crystal & symmetry & method & mean atomic volume [Å³/atom] \\
\hline
monoclinic CoBe$_{4}$N & C2/m, monoclinic & r²SCAN & 8 \\